DFT results

[PBEsol] cubic Ta2ReRu(110) slab (space group No. 225), 9.0 Å film: work function = 4.80 eV
[PBEsol] tetragonal NaMnP(100) slab (space group No. 129), 7.4 Å film: work function = 3.30 eV
[PBE] full-Heusler TiCo2Sn(110) slab, 4.3 Å film: work function = 4.09 eV
[PBEsol] rhombohedral PdGa2Al2Ge(11-20) slab (space group No. 160), 8.6 Å film: work function = 4.49 eV
[r2SCAN] orthorhombic platinum silicide(001) slab, 6.0 Å film: work function = 4.82 eV; vs measured: PtSi (Pnma): work function = 4.97 eV
[PBEsol] orthorhombic Zr3CN2(001) slab (space group No. 71), 14.6 Å film: work function = 2.55 eV
[PBEsol] CrB-type calcium monosilicide(001) slab, 5.8 Å film: work function = 3.51 eV
[AM05] orthorhombic ordered PbS0.8Se0.2(100) slab (space group No. 71), 6.4 Å film: work function = 4.21 eV
[PBEsol] TiGaSb (space group Fdd2), (100) surface, 6.6 Å film: work function = 4.15 eV
[r2SCAN] B27 titanium monosilicide(100) slab, 9.8 Å film: work function = 2.91 eV
[AM05] rhombohedral TiRh(11-20) slab (space group No. 166), 10.2 Å film: work function = 3.34 eV
[PBEsol] hexagonal HfWN2(11-20) slab (space group No. 187), 4.4 Å film: work function = 3.50 eV